First-principles data

| crystal | symmetry | case | functional | remark | result |
|---|---|---|---|---|---|
| Zn2Hg2SeTe3 (11-20) | P3m1 | film thickness 10.9 Å | hybrid DFT (HSE06) | - | calculated E_g 1.54 eV |
| CoMn2Cr | Fm-3m | substitutional Zn impurity at the Co site (ZnCo), on 1 of 8 sublattice sites | DFT (PBEsol) | doubtful | ΔE_sub 0.45 eV |
| CaO2 (100) | Pna21 | film thickness 14.0 Å | HSEsol | - | VBM depth below vacuum 5.07 eV |
| GaAu2Y3 | P4/mmm | substitutional Ca impurity at the Y site (CaY) (next to 4 Au and 4 Ga), on 1 of 12 sublattice sites | DFT (r2SCAN) | - | unit-cell parameter a 3.582 Å; lattice constant c 10.78 Å; average bond length at the dopant site (8 nearest neighbors) 3.149 Å; relative variation of the volume per atom 0.275 % |
| ZnZr3O (110) | Cmcm | film thickness 6.5 Å | hybrid DFT (HSE06) | - | mean density of states in a window of roughly ±0.2 eV centred on E_F 0.799 states/eV per atom |
| GaFeHf4 (101) | P4/mcc | film thickness 8.3 Å | DFT (r2SCAN) | - | mean density of states in a window of roughly ±0.2 eV centred on E_F 1.107 states/eV per atom |
| NiAgTe2 | R-3m | substitutional Pb impurity at the Ag site (PbAg), on 1 of 7 sublattice sites | DFT (r2SCAN) | doubtful | ΔE_sub 0.04 eV |
| VMo2NbO8 | Cmmm | neutral Mo vacancy, 24-atom cell, from the pure elements | MS1 | not the ground state; doubtful: it includes the strain energy of another functional's geometry | formation enthalpy 2.94 eV |
| FeMnSi2 | P4/mmm | substitutional Ru impurity at the Fe site (RuFe), on 1 of 8 sublattice sites | PET-OMat-S (machine-learned potential) | - | ΔE_sub -0.03 eV |
| Nb5IrRh4 | P4/mmm | (110) surface, 8.0 Å film | r²SCAN+D3(BJ)-ATM | - | mean density of states in a window of roughly ±0.2 eV centred on E_F 0.969 states/eV per atom |
| Ni2Mg3O6 | I4/mmm | - | PBEsol+DMFT | - | calculated E_g 0.00 eV |
| SnMoTi (110) | I4/mmm | film thickness 8.9 Å | r²SCAN+D3(BJ) | doubtful: it includes the strain energy of another functional's geometry | surface energy γ 1.96 J/m2 |